First-principles data

formula  space group  case  method  result  measured
YScO3  Pnma  -  r2SCAN meta-GGA  density 4.93 g/cm³; energy above competing phases 15 meV/atom; cohesive energy 7.19 eV/atom  density = 4.931 g/cm³ (perovskite, from unit-cell volume)
orthorhombic Bi₃Sc₄Te  No. 65  -  r2SCAN, from the optical spectrum  plasma energy of the free electrons 3.23 eV  -
CuGeAsS  R3m  temperature: 300  HSE06 hybrid DFT  lattice thermal conductivity along c at 300 K by the Boltzmann equation in HSE06 9.43 W/(m K)  -
trigonal ordered Al₂CSe₀.₅S₀.₅  No. 156  -  r2SCAN meta-GGA  bulk modulus 42 GPa  -
cubic MoRuV₂  No. 216  -  r2SCAN meta-GGA  bulk modulus 225 GPa  -
tetragonal Ga₄Sb₂SnTe  No. 121  -  perturbation theory (r2SCAN)  electronic permittivity, as AMSET was given it 15.7  -
L21 MnNi₂Si  -  -  time-dependent r2SCAN  main peak of electron energy loss by TDDFT 22.1 eV  -
monoclinic Ag₂GeS₃  No. 9  -  PBEsol, with HSE06's band energies  acoustic phonons' share of the electrons' resistance, to the nearest 5% 5 %; momentum relaxation time of electrons 37 fs; electron mobility from full matrix elements, along the best axis 270 cm²/(V s); size of the Seebeck coefficient with 10¹⁸ electrons per cm³, by that model 300 μV/K; electrons' density-of-states mass on HSE06's bands 0.26 mₑ; weighted electron mobility, the mobility times the density-of-states mass to the power 3/2 32 cm²/(V s)  -
MgHgSi2P4  I-4  -  a fit to the RPA's screening (on r2SCAN's bands)  inverse range of the screening 1.23 Å⁻¹  -
rhombohedral GeI₂Sc₂  No. 166  -  HSE06 hybrid DFT  calculated band gap 0.41 eV  -
monoclinic Pd₅Te₂  No. 12  -  r2SCAN meta-GGA  width of the hyperbolic range of photon energy 0.00 eV; chroma C* 4; lightness L* 75; redness a* 3; yellowness b* 2; least plasma energy over polarisations 3.15 eV  -
Zr3WN6  I213  -  r2SCAN meta-GGA  density 7.19 g/cm³; cohesive energy 6.77 eV/atom  -